Computed values

Rh (Fm-3m), Al-C pair (Al on Rh's site and interstitial C), 108-site supercell, pair separation 2.17 Å, 4 common host neighbors, C coordinated by 5 Rh; r2SCAN; nearest C–Rh separation 1.93 Å